Calculated properties

Hf₃ZrS₂Se₆ (No. 6) by PET-MAD-S 1.6+D3(BJ) (machine-learned potential) -> lowest optical phonon at the zone centre (negative if imaginary) 37.44 cm⁻¹
W₂PtPd₃ intermetallic (No. 25) by PET-MAD-S 1.6 (machine-learned potential) -> lowest optical phonon at the zone centre (negative if imaginary) 65.98 cm⁻¹